{"compound": "bulk rock salt (Fm-3m) ZnO", "method": "r2SCAN on r2SCAN+rVV10 geometries", "remark": "not checked against measurements", "relative energy (bulk P63mc wurtzite taken as zero) [meV per cation]": 203.3}